ZrPb2CGe2 (I-4m2, no. 119) was studied in PBEsol (remark: without LO-TO splitting), where its top zone-centre optical mode equals 521 cm⁻¹. ZrTi3Au4Al4 (C2/m) was studied in r2SCAN, where its atomic volume equals 16.8 Å³/atom. Sc2YAlO6 (R-3, no. 148) was studied in PBEsol, where its electron effective mass equals 1.74 m_0. Within HSE06, BaSrAuBi (F-43m, no. 216) is found to have an atomic volume of 34.3 Å³/atom. HfPtSe3Te (P3m1) (+0.75% biaxial strain in the (0001) plane) was studied in HSE06+D3(BJ), where its total energy per atom referenced to zero strain equals 1.306 meV atom⁻¹ and its half-trace of the in-plane stress tensor (compression negative) equals 1.198 GPa. Within vdW-DF3-opt2, face-centered cubic Au ([110] axis strained by +3%, remaining dimensions unchanged) (remark: doubtful) is found to have a total energy per atom referenced to zero strain of 8.798 meV atom⁻¹. TaVMo2 (Cmmm, no. 65) was studied in HSE06, where its calculated band gap Eg equals 0.00 eV. Within r2SCAN, MgBe3Se4 (P-43m, no. 215) is found to have a formation enthalpy of -1.00 eV per atom.